Simulation summary

compound, symmetry, case, functional, remark, result
Co2Fe2O3N, Cmm2, (021) surface, r²SCAN, perhaps lowered by a distortion, surface energy 0.93 J/m²
LaPtIn2, Cmcm, (130) surface, r²SCAN, -, surface energy 0.91 J/m²
Cu4CdZnGe2O8, Pbcm, -, r²SCAN, -, density 6.26 g/cm³; energy above competing phases 35 meV/atom; cohesive energy 4.26 eV/atom
(112) tetragonal dimolybdenum boride surface, -, -, r²SCAN, -, surface energy 3.25 J/m²